Computed values

one He atom on freestanding O-doped porous graphene (one C₆ ring removed, O substituting for the 6 rim atoms)
functional: HSE06-D3(BJ) on r2SCAN+rVV10 geometries
remark: r2SCAN+rVV10 missed its lab check on the few such cases measured; partly strain, at r2SCAN+rVV10's lattice constant
permeation transition-state energy relative to the gas phase: 0.001 eV
permeation barrier height E(TS) − E(physisorbed): 0.026 eV

charge-compensated Ca-doped tetragonal Hf0.5Zr0.5O2 (P42/nmc) with Ca on 3.12% of cation sites and vacancies on 1.56% of O sites, clamped to the polar phase's (111) plane at 0% biaxial strain, in its own lowest orientation, one quasi-random Zr16Hf15CaO63 cell
functional: r2SCAN+rVV10
remark: this method missed its lab check
ΔE vs. polar Pca21 film: 36.6 meV per formula unit

the reaction CNH* → NH* + C* on Si-terminated C54-TiSi2(111)
functional: RPBE//rev-vdW-DF2
remark: the surface itself rearranges
Ea from the adsorbed reactant: 0.57 eV

amorphous In-Ga-Zn oxide (In:Ga:Zn = 2:1:3), Zn atom (bonded to 4 O at 1.91 to 2.00 Å), defect-free, quenched sample 1
functional: HSE06 on r2SCAN geometries
remark: such values missed their lab check; a learned potential made the glass
⁶⁷Zn C_Q: -10.5 MHz

monoclinic (P21/c) Hf0.25Zr0.75O2, stress-free, one quasi-random Zr24Hf8O64 cell
functional: DFT-r2SCAN
remark: not checked against measurements
energy difference from the polar Pca2_1 phase, E − E(Pca2_1): -52.9 meV per formula unit

Be:HfO2 in the antipolar Pbca phase, 6.25 cation% Be, with compensating V_O on 3.12% of O sites, stress-free, one quasi-random Hf30Be2O62 cell
functional: DFT-r2SCAN
remark: not checked against measurements
energy difference from the polar Pca2_1 phase, E − E(Pca2_1): -1.7 meV per formula unit

SiMe3Cl adsorbed on bare β-Ga2O3(010), coverage 0.73 per nm², intact
functional: RPBE-D3//r2SCAN+rVV10
remark: not checked against measurements; the surface is metastable, as it has a lower form; at best metastable, as a reacted form is lower in r2SCAN+rVV10
energy of adsorption, negative when adsorption is favorable: -0.82 eV

Al3Ta film grown by thermal ALD from successive Ta(CH3)3Cl2, Al(CH3)2Cl and H2 exposures, in that order, on Al-terminated Al3Ta(110), doses: 10 Pa for 2 s then 100 Pa for 10 s then 100 Pa for 10 s, with 5 s purges
functional: a mean-field microkinetic model on RPBE//rev-vdW-DF2 (worse than guessing on published processes)
remark: this model missed its lab check; growth from the precursor alone may be false; the model has no sink for the precursor's carbon, so any that stays limits growth; saturation is unsure, as dense layers rebuild the surface; no growth of Al3Ta; that may be false, as this functional puts deposition too far uphill
net GPC (Al, 100 °C): 0.00 atoms/nm²
net GPC (Ta, 100 °C): 0.00 atoms/nm²
net GPC (Al, 200 °C): 0.00 atoms/nm²
net GPC (Ta, 200 °C): 0.00 atoms/nm²

gallium zinc oxide (amorphous, 1 Ga per 1 Zn), Ga atom (bonded to 4 O; 3.76 Å from the defect) at interstitial H (charge -1; as H on metal; nearest metals Zn at 1.7 Å, Zn at 1.9 Å, Ga at 2.4 Å, Ga at 3.2 Å and Zn at 3.3 Å)
functional: LAK on r2SCAN geometries
remark: such values missed their lab check; a learned potential made the glass; usually not the lowest form at this charge; the sign means little, as η is near 1
NQCC C_Q for Ga-71: 13.4 MHz

gas-phase dissociative ionization e⁻ + InMe2(nBu) → InMe(nBu) + CH3⁺ + 2 e⁻
functional: ωB97M-V//ωB97X-D3(BJ)
remark: not checked against measurements
thermochemical onset at 0 K: 12.49 eV

initially bare Ru(0001), after adsorbing 4.0 F per nm², 0.76 nm² cell
functional: r2SCAN+rVV10
remark: from a provisional projection
mean ICOHP in the starting surface of the ruthenium–ruthenium back bonds that remain intact, surface Ru subsequently bonded to 1 added F: -1.57 eV
average back-bond ICOHP to Ru after surface modification (unbroken bonds, surface Ru with 1 added F): -1.50 eV

loss of one O atom from adsorbed CF3C(O)2CHC(O)O to the Cu(111) surface, leaving CF3C(O)2CHCO* and O*
functional: RPBE//rev-vdW-DF2
Ea from the adsorbed reactant: 0.66 eV